1. bixbyite indium oxide, complex formed by In-site Ge and In-site Mg, charge +1, spin 1/2, on the In site with 6 O at a mean 2.18 Å and the In site with 6 O at a mean 2.19 Å, about C1 symmetry, nucleus: In with 6 O at 2.11 to 2.29 Å, 2.29 Å from the atom with the most spin: DD-PBE0 on HSE06 geometries (remark: a lower, rearranged state exists) indium-115 quadrupole coupling constant eQV_zz/h 180 MHz, N↑ − N↓ in the atom's Voronoi cell -0.005 electrons